(101)-oriented NiSi contact on (111)-oriented silicon, with arsenic substituted for silicon at the interface, 2D concentration of 1.95×10¹⁴ atoms per cm²; DFT (r2SCAN) (remark: a lone dopant may differ; an idealized interface; this method failed its lab check); interfacial segregation energy (Si bulk reference) -0.99 eV; E(solute at interface) − E(solute in bulk NiSi) -1.16 eV; partition energy ΔE_part (NiSi − Si) 0.17 eV; electron barrier change due to interface doping, ΦBn(doped) − ΦBn(clean) 0.06 eV
chlorine in an interstitial site at the dimer-containing SiO2/Si(001) interface, 2D concentration of 1.69×10¹⁴ atoms per cm²; hybrid DFT (HSE06) (remark: a lone dopant may differ; an idealized interface; this method failed its lab check); interfacial segregation energy (Si bulk reference) -2.79 eV; dopant-induced potential step at the SiO2/Si interface (positive when SiO2 bands rise relative to Si) -0.18 eV